Calculations on an ordered monolayer of the thiol C12H26S (R-SH → RS* + ½ H2, R = dodecyl) on pristine NiAl(110) (4.33 molecules per nm², 1 per cell) with optB88-vdW on rev-vdW-DF2 geometries (remark: not checked against measurements; noisy by about 0.05 eV) yield a work function of the uncoated surface of 4.92 eV. Calculations on GaP (space group F-43m) doped with Cd to 1.5×10²¹ cm⁻³ (6.25% substitution of Ga) (periodic array of neutral dopants, at the undoped r2SCAN lattice, no spin-orbit coupling) with HSE06 on r²SCAN geometries (remark: this method missed its lab check) yield an optical effective mass (undoped host with as many holes in rigid bands) of 0.475 m_e and a unscreened plasma energy (undoped host with as many holes in rigid bands) of 2.12 eV. With HSE06, we obtain for a threefold-coordinated C adatom atop a second-layer C, bonded to three Si and carrying a dangling bond, near the nitridated SiO2/4H-SiC interface on the polar faces (0.5 Å into the amorphous SiO2 from interface 1, the Si face, (0001), of 4H-SiC against nitrided SiO2, total charge +1, reaction: C-H → bare C + H in a nearby bond) (remark: one path at one site in one model; the bonds that change differ from those named; an end point may not be fully relaxed; this method missed its lab check) an energy of the initial state relative to the neutral passivated site alone and a hole at the valence edge of 4H-SiC of 0.21 eV. With r²SCAN+rVV10, we obtain for sphalerite-type AlN with 2.08% Si occupancy of the cation sites and 2.08% C occupancy of the anion sites (stress-free, one quasi-random Al47SiCN47 cell) (remark: not checked against measurements) a lattice constant a of 4.365 Å. With r²SCAN+rVV10, we obtain for the reaction CH3* + H* → CH4(g) (recombinative desorption) at two neighbouring top atoms (C-CH3 and C-H) on otherwise H-covered diamond(111) (0.88 nm² cell) a C-H distance at the transition state (a bond that the reaction forms) of 1.43 Å, a C-C distance at the transition state (a bond that the reaction breaks) of 3.64 Å, a C-H distance at the transition state (a bond that the reaction breaks) of 1.30 Å and a lower bound on the transition state's imaginary frequency of 1403 cm-1. With r²SCAN+rVV10, we obtain for a C atom (in C2H5Ga; bonded to 3 H and C) of reacted GaEt3 (split into C2H5Ga (on Pd) and 2 × C2H5 (on Pd)) on uncovered (111) face of palladium (coverage 0.95 per nm²) (remark: other products may be lower) a bond length C-H of 1.09 Å, a bond length C-C of 1.53 Å and a height above the adsorbate-free surface's top heavy atom of 4.1 Å. Calculations on the reaction N2O* → N2* + O* on Ir(111) precovered with 1.9 (Cp) per nm² (1.61 nm² cell) with r²SCAN+rVV10//rev-vdW-DF2 (remark: not checked against measurements; the layer rearranges into a lower form than its reference; the layer has a lower arrangement that the search missed) yield a reaction energy (each species adsorbed separately) of -2.22 eV. Calculations on an In atom (neighbours O at 2.06, 2.11, 2.16, 2.18 and 2.26 Å; nearest metal In at 3.15 Å; 5.34 Å from the defect) at an O vacancy holding one H (charge 0; as H on metal; the missing O was bonded to 2 In and 1 Zn; nearest metals Zn at 1.8 Å, In at 1.8 Å, In at 3.3 Å, Ga at 3.5 Å and In at 3.5 Å) in amorphous oxide with a metal composition of In:Ga:Zn = 4:2:3 with LAK on r²SCAN geometries (remark: a learned potential made the glass; it may ionize in a larger cell; this form is never the stable one in HSE06) yield a net s spin on the atom (in its PAW sphere) of 0.002 electrons, a net p spin on the atom (in its PAW sphere) of 0.000 electrons and a net d spin on the atom (in its PAW sphere) of 0.000 electrons. Calculations on a substitutional hafnium impurity at the magnesium site in B1 magnesium oxide (net spin 1 μB at charge +1 and 2 μB at charge 0) with DD-r²SCAN yield a transition level above valence band (+1/0) of 7.51 eV and a transition level below conduction band (+1/0) of 1.11 eV. With PBEsol, we obtain for one adsorbed Ta atom on an Pt(111) substrate (unreacted with the surface) (remark: the same calculation in r2SCAN+rVV10 missed its lab check) a binding energy against the free atom (positive if bound) of 8.72 eV. With r²SCAN on HSE06 geometries, we obtain for a substitutional silver impurity at the silicon site in zinc-blende silicon carbide (3C polytype, charge -1, spin 1, about C3v symmetry, nucleus: C with 3 Si at 1.82 to 1.84 Å and 1 Ag at 2.15 Å, with the most spin, mean of 3 alike) (remark: in a test radical the isotropic part was over 25% off the all-electron value) an isotropic ¹³C hyperfine coupling a of 31.1 MHz and an axial ¹³C hyperfine coupling b (A∥ = a + 2b) of 17.2 MHz. With TASK on r²SCAN geometries, we obtain for ZnSe (F-43m) with P on 3.12% of the Se sites (6.9×10²⁰ cm⁻³) (periodic array of neutral dopants, at the undoped r2SCAN lattice, no spin-orbit coupling) (remark: not checked against measurements) a Fermi level below the valence band edge (undoped host with as many holes in rigid bands) of 0.145 eV and a density of states at the Fermi level (undoped host with as many holes in rigid bands) of 7.2e+21 per eV per cm³.